[vdW-DF3-opt1] CdSnP2 chalcopyrite, Pd replacing Sn, 1/8 substitution: substitution energy = 1.22 eV